Computed values

We ran r2SCAN+rVV10 on Cs1 F9 Zr2 (I4/mcm) and found that its net spin moment is 0.0 μ_B/atom. We ran r2SCAN+U on Ir2 Mn1 O5 (Cc) and found that its net spin moment is 0.4 μ_B/atom. When Sc3 Sn1 (P63/mmc) is calculated with r²SCAN, the net spin moment is 0.6 μ_B/atom. We ran r2SCAN+U on YTiF6 (P-1) (remark: the magnetic order is undecided) and found that its net spin moment is 0.1 μ_B/atom. We ran r2SCAN+U on Li2Al2VO5 (R3m) and found that its net spin moment is 0.0 μ_B/atom. We ran r²SCAN on N3 P1 Si1 (Cc) and found that its net spin moment is 0.0 μ_B/atom. We ran r2SCAN+rVV10 on Rh2 S6 Si1 Zn1 (P42/nmc) and found that its net spin moment is 0.0 μ_B/atom. When Bi1 Sb1 Se3 (P21/m) is calculated with r2SCAN+rVV10, the net spin moment is 0.0 μ_B/atom. We ran r²SCAN on Mg2 O4 Ti1 (Cm) and found that its net spin moment is 0.0 μ_B/atom. We ran r²SCAN on Fe1 Mn2 Nb1 Zn1 Zr1 (C2/m) and found that its net spin moment is 0.0 μ_B/atom. When orthorhombic Y2TiO5 (Pnma) is calculated with r²SCAN, the net spin moment is 0.0 μ_B/atom. We ran r²SCAN on B1 Ni1 V1 (Pnma) and found that its net spin moment is 0.0 μ_B/atom.